Simulation summary

RbTmO$_{2}$ (R$\bar{3}$m), point defect V$_{\mathrm{Rb}}$, in the growth limit that most favours this defect | r2SCAN with HSE06 band edges (remark: further charges may be stable) | formation energy (charge 0, Fermi level at VBM) 1.27 eV | formation energy (charge -1, Fermi level at VBM) 2.14 eV
InGeS3 (P-31m), In vacancy | HSE06 (remark: further charges may be stable) | (+/0) charge transition level above the VBM 0.61 eV | (+/0) charge transition level below the CBM 1.31 eV | (0/-) charge transition level above the VBM 0.98 eV | (0/-) charge transition level below the CBM 0.93 eV | (-/2-) charge transition level above the VBM 1.23 eV | (-/2-) charge transition level below the CBM 0.68 eV
C14H10N6S4Zn (P21212), H vacancy | HSE06 | (+/0) charge transition level above the VBM 0.98 eV | (+/0) charge transition level below the CBM 1.65 eV | (0/-) charge transition level above the VBM 1.12 eV | (0/-) charge transition level below the CBM 1.51 eV
BaAl$_{2}$Sb$_{2}$O$_{7}$ (R32), point defect K$_{\mathrm{Ba}}$ | DD-RSH-CAM (remark: further charges may be stable) | (0/-) charge transition level above the VBM 1.42 eV | (0/-) charge transition level below the CBM 4.37 eV
LaPS$_{4}$ (I4$_{1}$/acd), point defect Ca$_{\mathrm{La}}$, Wyckoff site 8a, x = 0, y = 0.25, z = 0.38 | HSE06 | (+/0) charge transition level above the VBM 0.47 eV | (+/0) charge transition level below the CBM 3.06 eV | (0/-) charge transition level above the VBM 0.52 eV | (0/-) charge transition level below the CBM 3.01 eV
theta-aluminium fluoride, point defect F$_{\mathrm{i}}$ | r2SCAN with HSE06 band edges | (+/0) charge transition level above the VBM 1.38 eV | (+/0) charge transition level below the CBM 8.64 eV | (0/-) charge transition level above the VBM 3.78 eV | (0/-) charge transition level below the CBM 6.24 eV
CdSc2Se4 (Fd-3m), interstitial Se | r2SCAN+rVV10 with HSE06 band edges | 300 K emission peak width (FWHM) for capture of a CBM electron by the +1 charge state 0.27 eV
(121) tetragonal palladium sulfide surface, top layer S, then S and Pd, from the bulk band edges | r2SCAN | ionization potential 5.89 eV
GeSi$_{3}$ (P$\bar{4}$m2), point defect Al$_{\mathrm{Ge}}$, in the growth limit that most favours this defect | r2SCAN with HSE06 band edges | midgap formation energy 0.72 eV
sulvanite (Cu$_{3}$VS$_{4}$), point defect Cl$_{\mathrm{S}}$, in the growth limit that most favours this defect | r2SCAN with HSE06 band edges | formation energy (charge +1, Fermi level at VBM) 0.21 eV | formation energy (charge 0, Fermi level at VBM) 1.09 eV | formation energy (charge -1, Fermi level at VBM) 2.84 eV
ScHf$_{3}$C$_{2}$S$_{2}$ (P3m1), neutral point defect V$_{\mathrm{Hf}}$, hafnium-rich environment, lattice site 1b: x/a = 1/3, y/b = 2/3, z/c = 0.5 | r2SCAN | formation energy without structural relaxation 4.31 eV | change in total magnetic moment 0.0 Bohr magnetons
Sr$_{2}$Ir$_{3}$O$_{8}$ (C2/m), neutral point defect V$_{\mathrm{Sr}}$, Sr-rich | r2SCAN | E$_{form}$ 6.75 eV
(100) ErIrGe$_{2}$ surface (Immm), top layer ErIrGe$_{2}$, then ErIrGe$_{2}$ | r2SCAN | E$_{surf}$ 1.55 J/m²
Cd2Si2AsP3 (C2), interstitial H, in the growth that favours it most | r2SCAN with HSE06 band edges | midgap formation energy 1.49 eV
cubic diamond (carbon), Mg$_{\mathrm{C}}$–S$_{\mathrm{C}}$ | r2SCAN | lowest energy found relative to the nearest-neighbour configuration for defects 2.52 Å apart in charge state 0 1.83 eV | lowest energy found relative to the nearest-neighbour configuration for defects 2.95 Å apart in charge state 0 2.75 eV | lowest energy found relative to the nearest-neighbour configuration for defects 3.56 Å apart in charge state 0 3.31 eV
AgZn$_{2}$AlTe$_{4}$ (I$\bar{4}$2m), point defect V$_{\mathrm{Te}}$ | DD-RSH-CAM | (2+/0) charge transition level above the VBM 0.69 eV | (2+/0) charge transition level below the CBM 1.82 eV | (0/-) charge transition level above the VBM 1.80 eV | (0/-) charge transition level below the CBM 0.70 eV | (-/2-) charge transition level above the VBM 1.84 eV | (-/2-) charge transition level below the CBM 0.66 eV
(010) manganese orthogermanate surface (Pbam), top layer O, then Mn, from the bulk band edges | r2SCAN+U | electron affinity χ 3.31 eV
(100) Te$_{3}$SeO$_{8}$ surface (P$\bar{1}$), top layer O, then O and Te | r2SCAN+rVV10 | E$_{CBM}$ − E$_{SS}$ (lowest unoccupied surface state) 0.23 eV | scalar surface stress ½ Tr f (positive if tensile) 0.5 N/m
Bi2MgO6 (P42/mnm), (201) surface, ending in O over Bi, O, O and Mg | r2SCAN | scalar surface stress ½ Tr f (positive if tensile) -0.7 N/m
Y2NbRu2 (Immm), (011) surface, ending in Y over Ru | r2SCAN | scalar surface stress ½ Tr f (positive if tensile) 1.9 N/m
(100) Sc$_{5}$TiZn$_{6}$ surface (Cmmm), top layer Sc$_{5}$TiZn$_{6}$, then Sc$_{5}$TiZn$_{6}$ | r2SCAN | outward relaxation of surface Zn atoms relative to the slab center -0.09 Å | outward relaxation of surface Sc atoms relative to the slab center 0.05 Å | outward relaxation of surface Ti atoms relative to the slab center -0.27 Å
magnesium germanium phosphide (I$\bar{4}$2d), point defect Co$_{\mathrm{Mg}}$ | r2SCAN with HSE06 band edges | luminescence band width at 300 K for capture of a hole by the defect with charge -1 0.25 eV
(101) BaAl$_{2}$Ge$_{2}$ surface (I4/mmm), top layer a half layer of Ba, then Al | r2SCAN | outward relaxation of surface Ba atoms relative to the slab center -0.36 Å
(100) Ca$_{2}$WO$_{5}$ surface (C2), top layer O, then Ca, from the bulk band edges | r2SCAN | ionization potential 5.70 eV